Q: What does transition-state theory on HSE06-D3(BJ)//r2SCAN+rVV10 with a CCSD(T) cluster correction give for the reaction O-H* + O-VCl3* → (O)2VCl2* + HCl (later ligand exchange; following O-H* + VCl4 → O-VCl3* + HCl; the grafted V is bonded to one O and one OH of the surface) on amorphous SiO2 with 4.1 OH per nm² (1.45 nm² cell) (remark: r2SCAN+rVV10 missed its lab check on barriers; one patch of a glass that a learned potential made)?
A: The log10[k(100 °C)/s⁻¹] is 1.7, the log10[k(200 °C)/s⁻¹] is 4.0, the log10[k(300 °C)/s⁻¹] is 5.5 and the log10[k(400 °C)/s⁻¹] is 6.6.

Q: What does transition-state theory on rev-vdW-DF2//r2SCAN+rVV10 give for the reaction O-H* + O-ZnEt* → (O)2Zn* + C2H6 (later ligand exchange; following O-H* + ZnEt2 → O-ZnEt* + C2H6; the grafted Zn is bonded to one O and one OH of the surface) on hydroxylated bixbyite In2O3(111) with 3.4 bridging OH/nm² (A = 1.78 nm² per surface cell) (remark: r2SCAN+rVV10 missed its lab check on barriers; may be largely strain)?
A: The log10[k(100 °C)/s⁻¹] is -6.8, the log10[k(200 °C)/s⁻¹] is -2.8, the log10[k(300 °C)/s⁻¹] is -0.1 and the log10[k(400 °C)/s⁻¹] is 1.7.

Q: What does transition-state theory on HSE06-D3(BJ)//r2SCAN+rVV10 with a CCSD(T) cluster correction give for the etch step (*N)3Si(NH2) + HF(g) + NH3(g) → (*N)3SiF + NH3(g) + NH3(g) (HF replacing NH2, with NH3 as the proton's relay) on NH2/NH-terminated β-Si3N4(10-10) (4.5 NH2/nm², 4.5 NH/nm²) (simulation cell of 1.32 nm²) (remark: r2SCAN+rVV10 missed its lab check on barriers)?
A: The log₁₀ of the surface reaction rate constant k (s⁻¹) from the adsorbed state at 25 °C is 0.6, the log₁₀ of the surface reaction rate constant k (s⁻¹) from the adsorbed state at 250 °C is 6.5 and the log₁₀ of the surface reaction rate constant k (s⁻¹) from the adsorbed state at 600 °C is 9.7.

Q: What does transition-state theory on rev-vdW-DF2//r2SCAN+rVV10 give for the reaction O-H* + InMe3 → O-InMe2* + CH4 (first ligand exchange) on GaAs(110), with one OH on each top Ga and one H on each top As (1.35 nm² cell) (remark: r2SCAN+rVV10 missed its lab check on barriers)?
A: The log10 k (s⁻¹) for barrier crossing from the adsorbed state, 300 °C is 7.8 and the log10 k (s⁻¹) for barrier crossing from the adsorbed state, 400 °C is 8.5.

Q: What does transition-state theory on r2SCAN+rVV10 give for the reaction GeH3C4H9(g) → GeH2C4H9* + H* (dissociative adsorption; GeH2C4H9 goes to the Si adatom and H to the Si rest atom) at an adatom and the nearest rest atom (bare Si and bare Si) on clean Si(111)-(2×2) with adatoms (A = 1.54 nm² per surface cell) (remark: this method missed its lab check on barriers; a barrierless path may exist; a lower path may exist)?
A: The log10 k (s⁻¹) for barrier crossing from the adsorbed state, 400 °C is 7.2, the log10 k (s⁻¹) for barrier crossing from the adsorbed state, 600 °C is 8.4, the log10 k (s⁻¹) for barrier crossing from the adsorbed state, 800 °C is 9.2 and the log10 k (s⁻¹) for barrier crossing from the adsorbed state, 1000 °C is 9.8.

Q: What does transition-state theory on r2SCAN+rVV10 give for the reaction O-H* + SnI4 → O-SnI3* + HI (first ligand exchange) on hydroxylated monoclinic HfO2(-111), with 2.3 terminal OH and 2.3 bridging OH per nm² (1.31 nm² cell) (remark: this method missed its lab check on barriers; the products lie above the transition state)?
A: The lg k, k in s⁻¹, for barrier crossing from an intermediate at 100 °C is 1.4, the lg k, k in s⁻¹, for barrier crossing from an intermediate at 200 °C is 4.0, the lg k, k in s⁻¹, for barrier crossing from an intermediate at 300 °C is 5.7 and the lg k, k in s⁻¹, for barrier crossing from an intermediate at 400 °C is 6.9.

Task: estimate the transition-state theory on rev-vdW-DF2//r2SCAN+rVV10 result for the reaction SiH2Cl* + H* → SiH2* + HCl(g) (elimination from an adsorbed fragment; the group's Cl leaves with the other site's H, and its Si atom bonds to that site) at the two atoms of one dimer (Si-SiH2Cl and Si-H) on 3C-SiC(001)-2x1, H-covered except at the site (A = 1.52 nm² per surface cell) (remark: not checked against measurements; a higher saddle may lie on the way; other bonds change too).
Answer: log10[k(1100 °C)/s⁻¹] 5.0, log10[k(1350 °C)/s⁻¹] 6.4 and log10[k(1600 °C)/s⁻¹] 7.5

Task: estimate the transition-state theory on ωB97M-V//r2SCAN+rVV10 result for the ligand transfer F* + BI3 → I* + BFI2, which hands I to a top Zn atom (originally bonded to 4 F and 1 O) on F-terminated wurtzite ZnO(10-10) with 11.9 F/nm² (surface area of 1.34 nm² per cell) (remark: r2SCAN+rVV10 missed its lab check on barriers; a higher saddle may lie on the way; the products lie above the transition state; the surface is metastable, as it has a lower form).
Answer: log10 k (k in s⁻¹) at 150 °C, starting from the adsorbed state 11.4, log10 k (k in s⁻¹) at 250 °C, starting from the adsorbed state 11.7 and log10 k (k in s⁻¹) at 350 °C, starting from the adsorbed state 11.9

Task: estimate the transition-state theory on HSE06-D3(BJ)//r2SCAN+rVV10 result for the reaction C2H5* + H* → C2H6(g) (recombinative desorption) at two bonded surface atoms (Al-C2H5 and N-H) on otherwise clean AlN(11-20) (in-plane supercell area of 1.07 nm²) (remark: r2SCAN+rVV10 missed its lab check on barriers).
Answer: lg(k/s⁻¹) for passage through the transition state at 1100 °C 7.6, lg(k/s⁻¹) for passage through the transition state at 1350 °C 8.4 and lg(k/s⁻¹) for passage through the transition state at 1600 °C 9.1

Task: estimate the transition-state theory on r2SCAN+rVV10 result for the etch step *TaF2 + *F → TaF3(g) (the Ta is an adatom, and takes F from the terrace) on Ta(110) with a terrace F coverage of 0.8 nm⁻² (surface area of 1.23 nm² per cell) (remark: not checked against measurements; the products lie above the transition state).
Answer: lg(k/s⁻¹) for passage over the barrier at 25 °C -4.2, lg(k/s⁻¹) for passage over the barrier at 250 °C 3.2 and lg(k/s⁻¹) for passage over the barrier at 600 °C 7.1

Task: estimate the transition-state theory on HSE06-D3(BJ)//r2SCAN+rVV10 result for the reaction O-H* + Si2Cl6 → O-Si(SiCl3)Cl2* + HCl (first ligand exchange; SiCl3 = trichlorosilyl) on amorphous InGaZnO4 surface with an OH density of 6.9 nm⁻² (A = 1.16 nm² per surface cell) (remark: r2SCAN+rVV10 missed its lab check on barriers; a barrierless path may exist; a higher saddle may lie on the way; a lower path may exist; a more strongly bound state lies off this path; one patch of a glass that a learned potential made).
Answer: log10 k (s⁻¹) for barrier crossing from the adsorbed state, 100 °C 2.3, log10 k (s⁻¹) for barrier crossing from the adsorbed state, 200 °C 4.6, log10 k (s⁻¹) for barrier crossing from the adsorbed state, 300 °C 6.1 and log10 k (s⁻¹) for barrier crossing from the adsorbed state, 400 °C 7.1

Task: estimate the transition-state theory on RPBE//r2SCAN+rVV10 result for the reaction F* + H* → HF(g) (recombinative desorption) at neighbouring atoms of two dimers in one row (Ge-F and Sn-H) on Ge(001)-(2×1), bare except at the reaction site (A = 2.56 nm² per surface cell) (remark: r2SCAN+rVV10 missed its lab check on barriers).
Answer: log10[k(300 °C)/s⁻¹] 2.7, log10[k(400 °C)/s⁻¹] 4.2 and log10[k(500 °C)/s⁻¹] 5.3

Task: estimate the transition-state theory on HSE06-D3(BJ)//r2SCAN+rVV10 result for the etch step *OH + *OH → *O + H2O(g) (H2O forming from OH and a neighbouring OH; once the site has reacted with 2 HF) on unpassivated surface of amorphous Al2O3 (at a site with one O that starts bonded to H at 0.97, Al at 1.86 and Al at 1.87 Å, whose 0.97 Å bond breaks, 1.11 nm² cell) (remark: not checked against measurements; one patch of a glass that a learned potential made; the initial surface may have a lower form; the products lie above the transition state).
Answer: barrier-crossing rate constant at 25 °C, expressed as log10(k/s⁻¹) -11.7, barrier-crossing rate constant at 250 °C, expressed as log10(k/s⁻¹) -1.0 and barrier-crossing rate constant at 600 °C, expressed as log10(k/s⁻¹) 4.6

Task: estimate the transition-state theory on HSE06-D3(BJ)//r2SCAN+rVV10 with a ωB97M-V cluster correction result for the etch step (*Ge)2(*GeH)Si(OH) + H2O(g) + H2O(g) → (*Ge)2Si(OH)2 + *GeH2 + H2O(g) (H2O breaking the Si-Ge dimer bond, with a second H2O as the proton's relay) on Si0.5Ge0.5(100) with coadsorbed OH (on every dimer Si) and H (on every dimer Ge) in an alternating-side pattern along the row (reacting Si: initial d(Si-O) = 1.66 Å, d(Si-Ge) = 2.39, 2.39, 2.46 Å, 2.46 Å bond broken, 1.22 nm² supercell) (remark: r2SCAN+rVV10 missed its lab check on barriers; a higher saddle may lie on the way; one random arrangement of the alloy).
Answer: log₁₀ of the surface reaction rate constant k (s⁻¹) from the adsorbed state at 25 °C -6.8, log₁₀ of the surface reaction rate constant k (s⁻¹) from the adsorbed state at 250 °C 0.6 and log₁₀ of the surface reaction rate constant k (s⁻¹) from the adsorbed state at 600 °C 4.5

Q: What does transition-state theory on r2SCAN+rVV10 give for the reaction O-H* + GaBr3 → O-GaBr2* + HBr (first ligand exchange) on hydroxylated β-Ga2O3(010) with 5.8 terminal and 5.8 bridging OH/nm² (A = 1.37 nm² per surface cell) (remark: this method missed its lab check on barriers; a lower path may exist; the products lie above the transition state; the saddle may be that of another motion)?
A: The decadic logarithm of the kinetic constant in 1/s for an intermediate crossing the barrier at 100 °C is 3.4, the decadic logarithm of the kinetic constant in 1/s for an intermediate crossing the barrier at 200 °C is 5.6, the decadic logarithm of the kinetic constant in 1/s for an intermediate crossing the barrier at 300 °C is 7.1 and the decadic logarithm of the kinetic constant in 1/s for an intermediate crossing the barrier at 400 °C is 8.2.

Q: What does transition-state theory on rev-vdW-DF2//r2SCAN+rVV10 give for the etch step (*Ge)(*GeH)GeBr2 → the surface without it + GeBr2(g) (GeBr2 leaving; once the site has reacted with 1 HBr) on Ge(110), with one H on each top Ge atom (1.36 nm² cell) (remark: r2SCAN+rVV10 missed its lab check on barriers)?
A: The barrier-crossing rate constant at 25 °C, expressed as log10(k/s⁻¹) is 5.5, the barrier-crossing rate constant at 250 °C, expressed as log10(k/s⁻¹) is 9.2 and the barrier-crossing rate constant at 600 °C, expressed as log10(k/s⁻¹) is 11.2.

Q: What does transition-state theory on RPBE//r2SCAN+rVV10 give for the etch step *AuF + *F → AuF2(g) (the Au is an adatom, and takes F from the terrace) on Au(111) with a terrace F coverage of 0.9 nm⁻² (surface area of 1.16 nm² per cell) (remark: not checked against measurements; the products lie above the transition state)?
A: The lg(k/s⁻¹) for passage over the barrier at 25 °C is 8.3, the lg(k/s⁻¹) for passage over the barrier at 250 °C is 10.1 and the lg(k/s⁻¹) for passage over the barrier at 600 °C is 11.1.

Task: estimate the transition-state theory on rev-vdW-DF2//r2SCAN+rVV10 result for the reaction Bi (adatom) + Si (top layer) → Bi (top layer) + Si (adatom) (an adatom's exchange into the top layer) on clean Si(001)-2×1, strained by −1.5% in its plane (2.29 nm² cell) (remark: not checked against measurements; a structure isn't fully relaxed; its electronic state is in doubt; may be too high, as neighbouring dimers tilt alike at a saddle).
Answer: log10[k(400 °C)/s⁻¹] 4.6, log10[k(600 °C)/s⁻¹] 6.6, log10[k(800 °C)/s⁻¹] 7.8 and log10[k(1000 °C)/s⁻¹] 8.7

Q: What does transition-state theory on r2SCAN+rVV10 give for the reaction O-Ta(NtBu)(NEt2)2* + H2O → O-Ta(NtBu)(NEt2)(OH)* + HNEt2 (co-reactant's ligand exchange; following O-H* + Ta(NtBu)(NEt2)3 → O-Ta(NtBu)(NEt2)2* + HNEt2; the grafted Ta is bonded to one O of the surface) on amorphous Ta2O5 surface with an OH density of 4.7 nm⁻² (A = 1.27 nm² per surface cell) (remark: this method missed its lab check on barriers; one patch of a glass that a learned potential made; the starting surface has a lower form)?
A: The log10 k (s⁻¹) for barrier crossing from the adsorbed state, 100 °C is 9.5, the log10 k (s⁻¹) for barrier crossing from the adsorbed state, 200 °C is 10.3, the log10 k (s⁻¹) for barrier crossing from the adsorbed state, 300 °C is 10.8 and the log10 k (s⁻¹) for barrier crossing from the adsorbed state, 400 °C is 11.1.

Q: What does transition-state theory on HSE06-D3(BJ)//r2SCAN+rVV10 give for the reaction SiH2Cl* → SiHCl* + H* (decomposition of an adsorbed fragment; the group's H moves to a surface Si atom that is three or more bonds from its site, and its Si atom bonds to a surface Si atom that is two bonds from its site) at the two atoms of one dimer (Si-SiH2Cl and Si-Cl) on otherwise clean Si(001)-2×1 with one P atom occupying the closest equivalent top site that is not bonded to the site (A = 2.36 nm² per surface cell) (remark: r2SCAN+rVV10 missed its lab check on barriers; a bare dimer is flat rather than buckled in some state; a lower path may exist; its electronic state is in doubt; the reference surface relaxed to a lower form)?
A: The log10[k(400 °C)/s⁻¹] is 4.5, the log10[k(600 °C)/s⁻¹] is 6.4, the log10[k(800 °C)/s⁻¹] is 7.6 and the log10[k(1000 °C)/s⁻¹] is 8.4.

Task: estimate the transition-state theory on RPBE//r2SCAN+rVV10 result for the reaction N-TiI3* + NH3 → N-TiI2(NH2)* + HI (co-reactant's ligand exchange; following N-H* + TiI4 → N-TiI3* + HI; the grafted Ti is bonded to one N and two NH of the surface) on TiN(111) terminated by a full NH layer at the next N lattice sites (A = 0.93 nm² per surface cell) (remark: r2SCAN+rVV10 missed its lab check on barriers; a higher saddle may lie on the way; the reference surface isn't in its lowest form).
Answer: log10 k (s⁻¹) for barrier crossing from the adsorbed state, 300 °C -1.6 and log10 k (s⁻¹) for barrier crossing from the adsorbed state, 400 °C 0.5

Q: What does transition-state theory on rev-vdW-DF2//r2SCAN+rVV10 give for the ligand transfer F* + HCOOH → HCOO* + HF, which hands HCOO to a top Ga atom (originally bonded to 5 F) on GaF3(01-12) at its fivefold site (2.01 nm² cell) (remark: r2SCAN+rVV10 missed its lab check on barriers; a lower path may exist)?
A: The log10 k (k in s⁻¹) at 150 °C, starting from the adsorbed state is -1.5, the log10 k (k in s⁻¹) at 250 °C, starting from the adsorbed state is 1.2 and the log10 k (k in s⁻¹) at 350 °C, starting from the adsorbed state is 2.9.